| crystal | symmetry | case | method | remark | result |
|---|---|---|---|---|---|
| cubic Cu | Fm-3m, cubic | Mn-P pair (Mn on Cu's site and P on Cu's site), supercell of 108 sites, pair distance 2.56 Å, ideal sites 2.53 Å apart, 4 shared host neighbours | PBEsol on rescaled r²SCAN geometries | the same calculation in r2SCAN missed its lab check on indium's pairs in Cu and Ag | binding energy (positive if they attract) 0.115 eV |
| one Zn atom on free-standing monolayer 1H-MoTe2 with two Te vacancies, one in each face and as close as they can be | - | - | r²SCAN+rVV10 | this method missed its lab check; at its deepest site the atom has taken the place of one Mo, which it pushed off | binding energy (at its deepest site, against the free atom, positive if bound) 1.11 eV; energy relative to bulk Zn (at its deepest site) 0.58 eV; energy relative to an adatom on the pristine sheet (at its deepest site) -0.90 eV |
| cubic Ir | Fm-3m, cubic | H-N pair (interstitial H and interstitial N), 3.27 Å pair in a 108-site cell, first shells of 6 Ir for H and 4 Ir for N, 1 host atom common to both | RPBE on rescaled r²SCAN geometries | not checked against measurements | binding energy (positive if they attract) -0.020 eV |
| orthorhombic NiSi | Pnma, orthorhombic | Ga-O pair (Ga on Si's site and O off-centre on a vacant Ni site), MnP-type, 96-site supercell, pair separation 4.47 Å, lattice-site separation 3.75 Å, no common host neighbors, O coordinated by 3 Si | r²SCAN | not checked against measurements; may include binding to the vacancy beside O | binding energy (positive if they attract) 0.021 eV |
| hexagonal Ru | P6₃/mmc, hexagonal | Ni-O pair (Ni on Ru's site and interstitial O), pair at 1.75 Å in a cell of 96 lattice sites, no bridging host atoms, 3 Ru in the first shell of O | PBEsol on rescaled r²SCAN geometries | not checked against measurements | binding energy (positive if they attract) 0.731 eV |
| cubic Co | Fm-3m, cubic | C-C pair (interstitial C), 108-site cell, d(C–C) = 3.72 Å, 1 host neighbor in common, CN(C–Co) = 6 for each | r²SCAN | not checked against measurements; r2SCAN overstates cobalt's moment | binding energy (positive if they attract) 0.158 eV |
| cubic Mo | Im-3m, cubic | H-P pair (interstitial H and P on Mo's site), supercell with 108 lattice sites | r²SCAN | not checked against measurements | binding energy (of the most stable configuration found, positive if they attract) 0.055 eV |
| cubic Al | Fm-3m, cubic | Ru-F pair (Ru on Al's site and F off-centre on a vacant Al site), 3.37 Å pair in a 108-site cell, parent sites 3.99 Å apart, 2 host atoms common to both first shells, F–Al coordination number 3 | PBEsol on rescaled r²SCAN geometries | the same calculation in r2SCAN missed its lab check on indium's pairs in Cu and Ag; may include binding to the vacancy beside F; may not be converged with the k-mesh | binding energy (positive if they attract) 0.121 eV |
| one Br atom on free-standing graphene with a divacancy rebuilt as three pentagons and three heptagons | - | - | r²SCAN+rVV10 | barely checked against measurements | binding energy (at its deepest site, against the free atom, positive if bound) 1.31 eV; energy relative to ½ Br2 (at its deepest site) -0.15 eV; energy relative to an adatom on the pristine sheet (at its deepest site) -0.57 eV |
| Rh | Fm-3m | Mn-O pair (Mn on Rh's site and interstitial O), 108-site supercell, 3.18 Å apart, sharing 2 host neighbours, O beside 4 Rh | PBEsol on rescaled r²SCAN geometries | not checked against measurements | binding energy (positive if they attract) -0.018 eV |
| one P atom on free-standing monolayer 1H-WS₂ lacking two S atoms, one from each face and as near each other as possible | - | - | rev-vdW-DF2 on r²SCAN+rVV10 geometries | barely checked against measurements | binding energy (at its deepest site, against the free atom, positive if bound) 4.45 eV; energy relative to an adatom on the pristine sheet (at its deepest site) -3.70 eV |
| tetragonal CuAl₂ | I4/mcm, tetragonal | C-F pair (interstitial C and interstitial F), theta phase, 96-site supercell, separated by 3.85 Å with 1 neighboring host atom in common, C and F adjacent to 5 and 2 Al respectively | RPBE on rescaled r²SCAN geometries | not checked against measurements; the interaction reaches far, so further shells and periodic images may matter | binding energy (positive if they attract) 0.129 eV |
| NiAl | Pm-3m | Ti-O pair (Ti on Al's site and O off-centre on a vacant Ni site), CsCl type structure, 108-site supercell, 3.24 Å apart, on lattice sites 2.48 Å apart, sharing no host neighbours, O beside 4 Al and 1 Ni | r²SCAN | not checked against measurements; may include binding to the vacancy beside O | binding energy (positive if they attract) -0.167 eV |
| one Bi atom on free-standing monolayer graphene with a pore from four removed atoms (one C and its three nearest neighbours) edged by 6 atoms each bearing one H | - | - | RPBE on r²SCAN+rVV10 geometries | the same calculation in r2SCAN+rVV10 missed its lab check | binding energy (at its deepest site, against the free atom, positive if bound) 0.09 eV; energy relative to an adatom on the pristine sheet (at its deepest site) -0.20 eV |
| one F atom on a suspended h-BN monolayer with a six-atom vacancy formed by removing one ring | - | - | HSE06-D3(BJ) on r²SCAN+rVV10 geometries | barely checked against measurements | binding energy (at its deepest site, against the free atom, positive if bound) 5.17 eV; energy relative to ½ F2 (at its deepest site) -4.41 eV; energy relative to an adatom on the pristine sheet (at its deepest site) -4.08 eV |
| one Cl atom on free-standing monolayer 1H-WS2 with two S vacancies, one in each face and as close as they can be | - | - | RPBE-D3(0) on r²SCAN+rVV10 geometries | barely checked against measurements | binding energy (at its deepest site, against the free atom, positive if bound) 2.85 eV; energy relative to ½ Cl2 (at its deepest site) -1.55 eV; energy relative to an adatom on the pristine sheet (at its deepest site) -2.00 eV |